Compound; Symmetry; Case; Theory; Result; measured
MnP-type tungsten monophosphide; -; +0.75% uniaxial strain along [010]; r2SCAN; "longest center-to-vertex distance in the W coordination polyhedron 2.556 Å; average transverse strain -0.159 %"; -
C5H11NO5; Cc; at 2 GPa; HSE06+D3; calculated minimum vertical band gap 6.899 eV; -
LiO (dilithium peroxide); P6_3/mmc, no. 194; started as wurtzite; RPA@r2SCAN; enthalpy of formation -1.1 eV per atom; Li2O2 (hexagonal, P63/mmc): formation enthalpy -636 kJ/mol, or -1.65 eV/atom
CaTcF6; R-3; -; r2SCAN; atomic volume 18 A^3/atom; -